Simulation summary

Task: estimate the r2SCAN ΔSCF on r2SCAN+rVV10 geometries result for a C atom (in C4H10OSi; bonded to 3 H and O) of the adsorbed product of the step O-H* + O-Si(nPr)(OMe)2* → (O)2Si(nPr)(OMe)* + MeOH (earlier: Si(nPr)(OMe)3 binds at O-H and loses OMe as MeOH) on non-crystalline SiO₂ carrying 4.1 OH per nm² of surface (adsorbate coverage of 0.69 per nm²) (remark: its lab check passed, but had no case like this; one small patch, and a learned potential made the glass; the surface is metastable, as it has a lower form; the product may have lower forms).
Answer: carbon 1s ionisation energy referred to the adsorbate-free surface's vacuum level after calibration against a single measured line 292.48 eV